Simulation summary

[r2SCAN] Ba1 Ga1 (I4/mmm), (100) surface plane, 7.3 Å thick film: DOS near E_F (about ±0.2 eV) = 0.967 states/eV per atom
[r2SCAN] Bi1 Ga1 Ir2 Nb2 (Fdd2), Co at the Ir position, 1/8 substitution: unit-cell parameter a = 8.687 Å, unit cell dimension b = 8.685 Å, c-axis lattice parameter = 12.25 Å, average bond length at the dopant site (8 nearest neighbors) = 2.592 Å, relative change in mean atomic volume = -1.546 %